1. LuLaP2 (R-3m), P2/m ordering, 50% unlike pairs: WC (remark: doubtful: it includes the strain energy of another functional's geometry) configurational energy (R-3m ordering taken as zero) -0.040 meV atom⁻¹